{"compound": "manganotapiolite (MnTa2O6)", "method": "r²SCAN+U", "bulk modulus B [GPa]": 196}
{"compound": "AgAlSn2S4", "space_group": "P2_1/c, monoclinic", "method": "r²SCAN+rVV10", "bulk modulus B [GPa]": 40}
{"compound": "Th7Co4Ge2Si7", "space_group": "Cmmm, orthorhombic", "method": "DFT-r2SCAN", "bulk modulus B [GPa]": 104}
{"compound": "BaZrIr4Al3", "space_group": "P4/mmm, tetragonal", "method": "DFT-r2SCAN", "bulk modulus B [GPa]": 110}
{"compound": "GaSiHS", "space_group": "Pnma, orthorhombic", "method": "DFT-r2SCAN", "bulk modulus B [GPa]": 28}
{"compound": "W2RuN", "space_group": "P6_3/mmc, hexagonal", "method": "DFT-r2SCAN", "bulk modulus B [GPa]": 352}
{"compound": "Sc2TaNb20S40", "space_group": "P-1, triclinic", "method": "DFT (LDA)", "bulk modulus B [GPa]": 70}
{"compound": "Ta2Co3Si", "space_group": "R-3m, rhombohedral", "method": "DFT-r2SCAN", "bulk modulus B [GPa]": 265}